Sn₄AuCo, (101̄0) surface slab, about 8 Å thick ({211} on the underlying cubic axes), with Sb for the outermost Sn
functional: optB86b-vdW
remark: doubtful: a label or description may not fit the structure that was computed
density of states within about 0.2 eV of the Fermi level: 0.557 states/eV per atom

tetragonal Sr₃BaSb₂O in No. 107, substitutional Cl impurity at the O site, 1 in 5
functional: hybrid DFT (HSE06)
computed widest gap near the Fermi level: 1.338 eV
computed gap between filled and empty levels: 0.000 eV